{"compound": "solution-phase equilibrium [Te(OH)₃(H₂O)₂]⁺ ⇄ [TeO(OH)₂(H₂O)] + H⁺ + H₂O (solvent: water)", "method": "PBE0-D3(BJ)/SMD//B3LYP-D4 with no outer waters and a literature proton hydration energy", "remark": "the same calculation in ωB97M-V/SMD missed its lab check; the method's mean absolute error on like measurements is 4.1 log units", "pK_a at 25 °C": 2.1}
{"compound": "acid dissociation [Pt(OH)(H₂O)₃]⁺ ⇌ [Pt(OH)₂(H₂O)₂] + H⁺ in water", "method": "ωB97M-V/SMD//B3LYP-D4 with 12 explicit outer waters plus a DLPNO-CCSD(T) correction found without them", "remark": "the same calculation in ωB97M-V/SMD missed its lab check; the method's mean absolute error on like measurements is 1.9 log units", "pK_a at 25 °C": 4.9}